Simulation summary

[rev-vdW-DF2] Al2Se2S3 [C2/m, no. 12]: harmonic average of the effective mass of holes over crystal directions = 0.397 m_0, isotropic shear modulus μ (Hill approximation) = 15.44 GPa, VRH Young's modulus = 38.21 GPa, largest normal-mode wavenumber at the simulation cell's Brillouin-zone center = 473.4 cm-1, ν_VRH = 0.238
[DFT-PBEsol] Ag2HgSiS4 [I-42m, no. 121]: harmonic average of the effective mass of holes over crystal directions = 0.849 m_0, isotropic shear modulus μ (Hill approximation) = 17.82 GPa, VRH Young's modulus = 49.18 GPa, elastic modulus C11 = 83.20 GPa, elastic modulus C12 = 60.68 GPa, elastic modulus C13 = 60.55 GPa
[DFT-r2SCAN] Ca4PbGeO8 [Cmmm, no. 65] (remark: doubtful): harmonic average of the effective mass of holes over crystal directions = 1.495 m_0
[DFT-PBEsol] half-Heusler ZrNiGe [F-43m]: harmonic average of the effective mass of holes over crystal directions = 0.597 m_0, isotropic shear modulus μ (Hill approximation) = 86.53 GPa, VRH Young's modulus = 218.2 GPa, elastic modulus C11 = 269.4 GPa, elastic modulus C12 = 93.47 GPa
[DFT-r2SCAN] Mg4Ti2SiGeN8 [Pm, no. 6]: harmonic average of the effective mass of holes over crystal directions = 1.548 m_0, ΔE_mix vs. Pmn21 Mg2TiSiN4 and Pmn21 Mg2TiGeN4 = 2.210 meV/atom
[MVS] B4PAs2Sb [R3m, no. 160]: harmonic average of the effective mass of holes over crystal directions = 0.268 m_0
[DFT (LDA)] Bi2ScAlO6 [R3] (remark: doubtful): harmonic average of the effective mass of holes over crystal directions = 2.043 m_0
[DFT-r2SCAN] RbKZrCl6 [I-4, no. 82] (remark: doubtful): harmonic average of the effective mass of holes over crystal directions = 2.288 m_0